Simulation summary

LAK on r2SCAN geometries gives an O atom (bonded to 1 Ga and 3 Zn; 3.91 Å from the defect) at an O vacancy (charge +2; the missing O was bonded to 1 In, 1 Ga and 1 Zn; nearest metals Ga at 2.0 Å, Zn at 2.1 Å, In at 2.3 Å, Ga at 2.6 Å and Ga at 3.3 Å) in a-InGaZnO4 at a low density of 5.53 g/cm³ (remark: such values missed their lab check; a learned potential made the glass; includes a lasting rearrangement of the glass) a ¹⁷O quadrupole coupling C_Q (eQV_zz/h) of -3.83 MHz.